First-principles data

a-InGaZnO (In:Ga:Zn = 1:4:1), O atom (bonded to 3 Ga; 2.66 Å from the defect) at an O vacancy holding two H (charge 0; as two H on metals; the missing O was bonded to 3 Ga; nearest metals Ga at 2.1 Å, Ga at 2.3 Å, Ga at 2.9 Å, Zn at 3.0 Å and Ga at 3.2 Å) | HSE06 on r²SCAN geometries (remark: such values missed their lab check; a learned potential made the glass; includes a lasting rearrangement of the glass) | quadrupole coupling C_Q of ¹⁷O 5.89 MHz
amorphous Ga-Zn oxide (Ga:Zn = 1:1), O atom (bonded to 1 Ga and 2 Zn at 1.80 to 1.96 Å) (the lower in coupling of 2 such), defect-free, quenched sample 7 | r²SCAN (remark: such values missed their lab check; a learned potential made the glass; the sign means little, as η is near 1) | quadrupole coupling C_Q of ¹⁷O 4.16 MHz | field-gradient asymmetry η 0.93
a-GaZnO (Ga:Zn = 2:1), O atom (bonded to 2 Ga and 1 Zn; 1.70 Å from the defect) at interstitial H (charge -1; as a hydroxyl; nearest metals Ga at 2.3 Å, Zn at 2.5 Å, Ga at 2.7 Å, Zn at 2.8 Å and Ga at 2.9 Å) | LAK on r²SCAN geometries (remark: such values missed their lab check; a learned potential made the glass; metals trap two of the electrons) | quadrupole coupling C_Q of ¹⁷O 3.94 MHz
a-InGaO (In:Ga = 3:1), O atom (bonded to 3 In and 1 Ga at 2.10 to 2.28 Å), undefected host, quenched structure no. 5 | HSE06 on r²SCAN geometries (remark: such values missed their lab check; a learned potential made the glass; the sign means little, as η is near 1) | quadrupole coupling C_Q of ¹⁷O 3.33 MHz
amorphous In-Ga-Zn oxide (In:Ga:Zn = 2:3:1), O atom (bonded to 1 In and 2 Ga; 2.79 Å from the defect) at an O vacancy (charge 0; the missing O was bonded to 2 In and 2 Ga; nearest metals Ga at 1.7 Å, In at 1.9 Å, Ga at 2.6 Å, In at 2.7 Å and Ga at 3.6 Å) | HSE06 on r²SCAN geometries (remark: such values missed their lab check; a learned potential made the glass) | quadrupole coupling C_Q of ¹⁷O 4.32 MHz
a-InGaZnO (In:Ga:Zn = 2:1:3), O atom (bonded to 2 In, 1 Ga and 1 Zn; 2.95 Å from the defect) at interstitial H (charge +1; as a hydroxyl; nearest metals Zn at 2.3 Å, Ga at 2.5 Å, Ga at 2.6 Å, In at 2.6 Å and In at 2.9 Å) | HSE06 on r²SCAN geometries (remark: such values missed their lab check; a learned potential made the glass) | quadrupole coupling C_Q of ¹⁷O 0.96 MHz
amorphous In-Ga-Zn oxide (In:Ga:Zn = 4:1:1), O atom (bonded to 1 In, 1 Ga and 1 Zn; 3.16 Å from the defect) at an O vacancy (charge 0; the missing O was bonded to 2 In and 1 Ga; nearest metals In at 1.3 Å, In at 1.9 Å, Ga at 2.6 Å, Zn at 3.1 Å and In at 3.9 Å) | LAK on r²SCAN geometries (remark: such values missed their lab check; a learned potential made the glass) | quadrupole coupling C_Q of ¹⁷O 4.40 MHz
amorphous In-Ga-Zn oxide (In:Ga:Zn = 2:1:1), O atom (bonded to 3 In and 1 Ga; 2.93 Å from the defect) at interstitial H (charge -1; as H on metal; nearest metals In at 1.8 Å, In at 2.1 Å, In at 2.8 Å, Ga at 3.1 Å and In at 3.2 Å) | HSE06 on r²SCAN geometries (remark: such values missed their lab check; a learned potential made the glass; usually not the lowest form at this charge) | quadrupole coupling C_Q of ¹⁷O -2.01 MHz